DFT results

According to rev-vdW-DF2//r²SCAN+rVV10, H2 on chlorine-terminated monoclinic HfO2(-111) with terminal and bridging Cl densities of 2.3 and 6.9 per nm² (molecular adsorbate, areal density 0.76 nm⁻²) (remark: not checked against measurements) has an adsorption energy E_ads (negative = exothermic) of -0.07 eV.
According to r²SCAN+rVV10, C2H4/O-terminated TiN(111), O filling the next N layer, one in three O bearing H (molecular adsorbate, areal density 1.08 nm⁻²) (remark: not checked against measurements; an idealized termination) has an adsorption energy E_ads (negative = exothermic) of -0.39 eV.
According to RPA+rSE@PBEsol//r²SCAN+rVV10, H2O adsorbed on hydroxylated bixbyite In2O3(111), with 3.4 bridging OH per nm² (coverage 0.56 per nm², intact) (remark: not checked against measurements) has an adsorption energy E_ads (negative = exothermic) of -1.05 eV.
At the ωB97M-V//r²SCAN+rVV10 level, SF6 on alpha-cristobalite SiO2(101) bearing 4.9 surface Si-CH3 groups per nm² (molecular adsorbate, areal density 0.61 nm⁻²) (remark: not checked against measurements) shows an adsorption energy E_ads (negative = exothermic) of -0.21 eV.
According to RPBE//rev-vdW-DF2, cyclic C(CH3)CH2CH2CH2CH2CH adsorbed on the Mo(110) surface (remark: the same calculation in rev-vdW-DF2 missed its lab check) has an E_ads (negative if bound) of 0.19 eV and a ΔE_form (ref. CH4(g) and H2(g)) of 6.86 eV.
According to optB88-vdW//rev-vdW-DF2, O2 adsorbed on the Ir(211) surface (remark: the same calculation in rev-vdW-DF2 missed its lab check) has an E_ads (negative if bound) of -2.58 eV and a ΔE_form (ref. H2O(g) and H2(g)) of 2.19 eV.
According to RPBE//rev-vdW-DF2, Ni(tmeda)Cl2 adsorbed on Ni/Si-terminated NiSi(111) precovered with 2.6 Si per nm² (1.54 nm² cell, tmeda: tetramethylethylenediamine) (remark: the same calculation in rev-vdW-DF2 missed its lab check on clean surfaces; an adsorbed state may be short-lived; may be bound too weakly, as this method favours another spin) has an E_ads (negative if bound) of -0.19 eV.
According to vdW-DF2, Co(CO)3(NO) on clean Cu(111) (molecular adsorbate, areal density 1.14 nm⁻²) (remark: the same calculation in r2SCAN+rVV10 missed its lab check) has an adsorption energy E_ads (negative = exothermic) of 0.25 eV.
According to r²SCAN+rVV10//rev-vdW-DF2, CHCCHCCCHCHO adsorbed on the Ru(10-11) surface (remark: the same calculation in rev-vdW-DF2 missed its lab check) has an E_ads (negative if bound) of -8.50 eV and a formation energy (gas-phase references: CH4, H2O, H2) of 6.77 eV.
According to r²SCAN+rVV10//rev-vdW-DF2, cyclo[C(CHCH3)CHCHCHCH] adsorbed on Si-terminated CoSi2(111) precovered with 16.1 Si per nm² (1.49 nm² surface supercell) (remark: the same calculation in rev-vdW-DF2 missed its lab check on clean surfaces) has an E_ads (negative if bound) of -2.34 eV.
According to rev-vdW-DF2//r²SCAN+rVV10, RuCp2 adsorbed on Si(100)-(2×1), with one OH and one H on each dimer, and every OH on the same side of the row (molecular adsorbate, areal density 0.85 nm⁻²) (remark: not checked against measurements) has an adsorption energy E_ads (negative = exothermic) of -0.76 eV.
According to rev-vdW-DF2//r²SCAN+rVV10, RuCp2 adsorbed on bare Ge(100), with buckled dimers (p(2×2)) (molecular adsorbate, areal density 0.78 nm⁻²) (remark: the same calculation in r2SCAN+rVV10 missed its lab check; partly dissociated, with a bond stretched by over 18%) has an adsorption energy E_ads (negative = exothermic) of -0.92 eV.
At the rev-vdW-DF2//r²SCAN+rVV10 level, aniline adsorbed on hydroxylated α-Al2O3(0001), with 15.3 bridging OH per nm² (molecular adsorbate, areal density 0.73 nm⁻²) (remark: not checked against measurements) shows an adsorption energy E_ads (negative = exothermic) of -0.65 eV.
According to r²SCAN+rVV10, ZnEt2 adsorbed on bare Si0.5Ge0.5(100), with buckled dimers (p(2×2)) (molecular adsorbate, areal density 0.82 nm⁻²) (remark: this method missed its lab check; one random arrangement of the alloy; at best metastable, as a reacted form is lower in r2SCAN+rVV10) has an adsorption energy E_ads (negative = exothermic) of -0.83 eV.
According to r²SCAN+rVV10//rev-vdW-DF2, cyclo[CH2CH2CH2CH2CHCH] adsorbed on Pt(111) (remark: the same calculation in rev-vdW-DF2 missed its lab check) has an E_ads (negative if bound) of -1.84 eV and a ΔE_form (ref. CH4(g) and H2(g)) of 4.08 eV.
At the ωB97M-V//r²SCAN+rVV10 level, tBuCOOH adsorbed on bare monoclinic WO3(001) (molecular adsorbate, areal density 0.92 nm⁻²) shows an adsorption energy E_ads (negative = exothermic) of -1.53 eV.